DFT results

With LAK, we obtain for Ge2HfSe8Zr in No. 25 (at 7.5 GPa) an average DOS within approximately ±0.4 eV of the Fermi level of 0.282 states/eV per atom.